Task: estimate the r2SCAN result for orthorhombic Y₂ScCuAl₃Ge₂ (space group Amm2).
Answer: C44 47.5 GPa, C55 81.2 GPa and C66 85.3 GPa

Q: What does r2SCAN+rVV10 shifted to the HSE06 gap give for triclinic C₁₂H₁₃CsO₉ (space group P1̄)?
A: The refractive index at 589 nm in a direction 8° from the b axis is 1.64, the real part of the refractive index at 589 nm with the electric field 18° off the a axis is 1.67 and the n at 589 nm along the indicatrix axis 32° from the crystallographic c axis is 1.69.

Task: estimate the r2SCAN result for rhombohedral Sc₄HfN₄ (space group R3̄m).
Answer: ratio of absorption cross-section to particle volume for a small sphere suspended in water at wavelengths of 400 to 700 nm 36 μm²/μm³ and ratio of absorption cross-section to particle volume for a small sphere suspended in water at wavelengths of 700 to 1350 nm 7.5 μm²/μm³

Q: What does r2SCAN give for CaRhIn6 (space group P4/mmm)?
A: The imaginary part of the interband dielectric function at 3 eV is 13 and the imaginary part of the interband dielectric function at 5 eV is 5.0.

Q: What does r2SCAN shifted to the HSE06 gap give for monoclinic Rb₂Ca₂O₃ (space group P2₁/c)?
A: The long-wavelength refractive index is 1.72, the clamped-ion dielectric permittivity ε(∞) is 2.95, the refractive index at 589 nm is 1.75, the birefringence Δn at long wavelengths is 0.019, the Δn at 589 nm is 0.020 and the Abbe number Vd is 30.

Q: What does r2SCAN+U shifted to the HSE06 gap give for triclinic Li₄FeVTe₂O₁₂ (space group P1)?
A: The long-wavelength refractive index is 2.20, the clamped-ion dielectric permittivity ε(∞) is 4.84, the refractive index at 589 nm is 2.33, the birefringence Δn at long wavelengths is 0.035, the Δn at 589 nm is 0.040 and the Abbe number Vd is 10.

Task: estimate the r2SCAN+rVV10 result for monoclinic Cs₂TiCl₂F₄ (space group C2/m).
Answer: principal component of the electric field gradient at the fluorine site 3.77 ×10²¹ V/m² and EFG asymmetry parameter η at the F site 0.50

Q: What does r2SCAN give for rhombohedral RbHoO₂ (space group R3̄m)?
A: The principal component of the electric field gradient at the rubidium site is -13.2 ×10²¹ V/m², the EFG asymmetry parameter η at the Rb site is 0.00, the magnitude of the Rb quadrupole coupling constant is 42.7 MHz, the highest-frequency Rb NQR line is 21.3 MHz, the principal component of the electric field gradient at the oxygen site is 0.161 ×10²¹ V/m² and the EFG asymmetry parameter η at the O site is 0.00.

Q: What does r2SCAN+rVV10 give for monoclinic La₄BiSeS₂ (space group P2/m)?
A: The imaginary part of the interband dielectric function at 3 eV is 6.1 and the imaginary part of the interband dielectric function at 5 eV is 6.8.

Q: What does r2SCAN+rVV10 give for orthorhombic C₈H₆Br₂O (space group P2₁2₁2₁)?
A: The electron effective mass along [010] is 3.2 m_0, the effective electron mass in the a direction is 13 m_0 and the c-axis electron effective mass is 33 m_0.

Task: estimate the r2SCAN result for cubic Mg₃Cu₂Ga (space group Fd3̄m).
Answer: magnitude of the Cu quadrupole coupling constant 3.54 MHz, highest-frequency Cu NQR line 1.77 MHz, principal component of the electric field gradient at the gallium site -7.74 ×10²¹ V/m², EFG asymmetry parameter η at the Ga site 0.00, magnitude of the Ga quadrupole coupling constant 32.0 MHz and highest-frequency Ga NQR line 16.0 MHz

Q: What does r2SCAN shifted to the HSE06 gap give for rhombohedral Mn₂AlCr₃S₈ (space group R3̄m)?
A: The calculated excess of the optical onset over the energy gap is 0.21 eV, the direct absorption edge (α = 10 μm⁻¹) is 3.00 eV, the α_direct at λ = 589 nm is 0.00 per μm and the theoretical maximum power conversion efficiency of a 0.5 μm thick solar cell from direct absorption is 10.9 %.